amorphous SiO2 film surface with an areal OH density of 4.1/nm², reaction [C2H3O2]* + WF6 → F* + [C2H3O2]WF5 at a full inhibitor layer of acetic acid (bound by AcOH + OH* → C2H3O2* + H2O; 3.4 per nm²), surface cell area 1.45 nm² by HSE06-D3(BJ)//r2SCAN+rVV10 (remark: not checked against measurements; an unconfirmed saddle; one patch of a glass that a learned potential made; the slab has a lower form) → transition-state energy (relative to the separated reactants) 1.16 eV, activation barrier (from the adsorbed state) 1.62 eV